Simulation summary

We ran r²SCAN on Mo3Nb (space group Immm, orthorhombic) and found that its calculated density is 9.765 g/cc, its mean nearest-neighbor separation is 2.744 Å, its lattice parameter along the a axis is 3.185 Å, its lattice parameter b is 4.504 Å, its cell parameter along the c axis is 9.028 Å and its mean bond length between the Nb site and its 14 nearest neighbours is 2.944 Å. We ran MACE-MPA-0 (machine-learned potential) on In4Au (space group I41/a, tetragonal) and found that its E_f is -0.12 eV per atom.